Calculated properties

Task: estimate the r2SCAN meta-GGA result for the (12-32) surface of rhombohedral NiTi6N7 (space group R-3, No. 148).
Answer: vacuum work function 3.23 eV